Simulation summary

Si(111)-(2×2) with adatoms and rest atoms and 5.9 HBr nm⁻² adsorbed on the initially clean surface, 1.53 nm² cell by r2SCAN+rVV10 (remark: a rebuilt layer, which a real surface needn't reach; from a provisional projection) → ICOHP(Br-Si), mean for added Br bonded to 1 Si -6.23 eV, mean ICOBI per Br–Si bond, added Br with 1 Si neighbors 0.91